Computed values

r2SCAN run on an extra Ar atom in amorphous Ta4N5, in one cell, at the most stable site, with nearby atoms Ta 2.57, N 2.67, N 2.90, N 2.92, N 2.93, Ta 2.94, Ta 3.15, Ta 3.21, Ta 3.23 Å away (remark: a most stable site has a host atom moved to another place, and a lower one may have been missed; a learned potential made the glass) finished: partial charge on argon from Bader analysis = -0.09 e, estimated partial volume per Ar atom = 14.0 Å3, maximum host-atom displacement d_max (found for tantalum) = 4.52 Å
r2SCAN+rVV10 run on amorphous Hf2Si2O5N2, one Ar atom, at one cell's bottleneck, centred 1.04 Å from the nearest atom of the undisturbed glass, closest contact Ar to O 2.51 Å, at the transition state (remark: a learned potential made the glass; bonds of the glass change; what the saddle joins is unconfirmed; the top is approximate, as no saddle converged) finished: Bader effective charge of argon = -0.01 e, maximum atomic displacement of the glass = 1.63 Å, deformation energy of the glass = 3.17 eV
r2SCAN run on TiC [#225], Ar at a vacancy trap on the C sublattice, argon with 6 Ti and 12 C in its coordination shell finished: q_Bader(Ar) = -0.25 e, argon atomic volume V from Bader partitioning = 14.0 Å3